HSE06 (partly with r2SCAN force constants) + T-matrix and Boltzmann transport predicts that Ta incorporated on the Si sublattice (Ta_Si) in 4H-CSi (polytype 4H, cubic (k) Si site, charge state +1, N_def = 1E20 cm^-3, carrier scattering of phonons omitted) (remark: the same calculation in r2SCAN missed its lab check on dopants that give free carriers; the defect's scattering is probably a little low; from a small supercell, whose images affect the defect strongly) has an average rate of phonon scattering by defects at 2 THz from bond-stiffness changes alone of 0.23 ns⁻¹, an average rate of phonon scattering by defects at 3 THz from bond-stiffness changes alone of 1.2 ns⁻¹, an average rate of phonon scattering by defects at 4 THz from bond-stiffness changes alone of 4.2 ns⁻¹, an average rate of phonon scattering by defects at 6 THz from bond-stiffness changes alone of 35 ns⁻¹, an average rate of phonon scattering by defects at 8 THz from bond-stiffness changes alone of 94 ns⁻¹ and an average rate of phonon scattering by defects at 12 THz from bond-stiffness changes alone of 31 ns⁻¹.